substitutional Zn on the Ga or In site at the In0.25Ga0.75As/GaAs(001) heterointerface, areal density 0.78 × 10¹⁴ cm⁻² | r²SCAN | energy of segregation to the interface from within GaAs -0.10 eV | energy of segregation to the interface from within In0.25Ga0.75As 0.04 eV
substitutional Sn on the Al or Ga site at the AlN/GaN(0001) heterointerface, areal density 2.85 × 10¹⁴ cm⁻² | r²SCAN | energy of segregation to the interface from within GaN 0.15 eV | energy of segregation to the interface from within AlN -0.27 eV | solute energy within AlN referenced to that within GaN 0.41 eV
TiC(111) contact to 4H-SiC(000-1) with interstitial F at the interface, areal density 3.05 × 10¹⁴ cm⁻² | r²SCAN (remark: the reference site may not be converged; a lone dopant may differ; an idealized interface; this method failed its lab check on Si and Ge) | dopant energy at the interface minus that in bulk 4H-SiC -1.76 eV | energy of segregation to the interface from within TiC -0.14 eV | impurity partitioning energy in TiC with respect to bulk 4H-SiC -1.62 eV
C49-TiSi2(010)//Si0.5Ge0.5(001) interface, P on Ge/Si site, areal density 1.62 × 10¹⁴ cm⁻² | r²SCAN (remark: the reference site may not be converged; an idealized interface; this method failed its lab check) | energy of segregation to the interface from within Si0.5Ge0.5 -1.77 eV | dopant segregation energy, C49-TiSi2 bulk to interface -1.08 eV | ΔE_part = E_bulk(C49-TiSi2) − E_bulk(Si0.5Ge0.5) -0.70 eV
Si in place of In at the interface of Au(001) on InP(001), 0.72×10¹⁴ per cm² | r²SCAN (remark: a nearly equal site gives another shift; the reference site may not be converged; an idealized interface; this method failed its lab check on Si and Ge) | energy of segregation to the interface from within InP -0.66 eV
As in place of Si at the interface of SiO2 on Si(001), abrupt model, 1.69×10¹⁴ per cm² | HSE06 (remark: an idealized interface; this method failed its lab check) | segregation energy relative to bulk silicon -0.01 eV
interstitial O at the C49-TiSi2(010)/Si0.5Ge0.5(001) interface, areal density 1.62 × 10¹⁴ cm⁻² | r²SCAN (remark: another sort of site lies lower; an idealized interface; this method failed its lab check) | energy of segregation to the interface from within Si0.5Ge0.5 -0.45 eV | dopant segregation energy, C49-TiSi2 bulk to interface -2.76 eV | ΔE_part = E_bulk(C49-TiSi2) − E_bulk(Si0.5Ge0.5) 2.30 eV | dopant-induced shift of the electron Schottky barrier 0.03 eV
substitutional Ir on the Ni site at the NiSi(001)/Si(001) interface, areal density 0.56 × 10¹⁴ cm⁻² | r²SCAN (remark: the contact is strongly strained; an idealized interface; this method failed its lab check) | energy of segregation to the interface from within NiSi -0.09 eV